First-principles data

crystal, case, functional, remark, result
β-Si3N4(0001) with 6.0 × 10¹⁴ F/cm² and 6.0 × 10¹⁴ NH/cm², "etch step (*N)2SiF2 + CH3F(g) → (*N)SiF3 + *N(CH3) (CH3F breaking the Si-N back bond; once the site has reacted with 1 HF; the site also has a dative bond to *NH2), 1.50 nm² cell", rev-vdW-DF2//r²SCAN+rVV10, not checked against measurements; other bonds change too, "reaction energy (from the separated reactants to the product, at the best site found) -0.08 eV"
surface reaction HCOOH(ads) → COOH(ads) + H(ads) on Rh(211) precovered with 1.7 ethylcyclopentadienyl groups per nm², 1.78 nm² cell, r²SCAN+rVV10//rev-vdW-DF2, not checked against measurements; the slab's lower magnetic state isn't used, reaction energy (each species adsorbed separately) -0.77 eV
InF3 (01-12), "ligand transfer F* + Zn(CH3)2 → CH3* + ZnF(CH3), which hands CH3 to a top In atom (originally bonded to 6 F), 1.17 nm² cell", HSE06-D3(BJ)//r²SCAN+rVV10, not checked against measurements; the product has a lower form, reaction energy (from the separated reactants to the separated products) 0.78 eV; desorption energy of the gaseous product 2.06 eV
CNH2* dissociation to CNH* + H* at the (111) surface of platinum, -, r²SCAN+rVV10//rev-vdW-DF2, not checked against measurements, reaction energy (each species adsorbed separately) 0.60 eV